With r2SCAN, we obtain for Al2GaLa2Si3 in Pm a density of 4.840 g/cm³, a mean distance to the nearest neighbour of 2.727 Å, a β of the conventional cell of 119.3 °, a mean distance from Al to its 6 nearest neighbours of 2.663 Å and a mean distance from Si to its 6 nearest neighbours of 2.676 Å.
Calculations on AlN2Ta(11-20) surface in P3m1 (6.2 Å thick film) with HSE06 yield an electron affinity of 2.81 eV.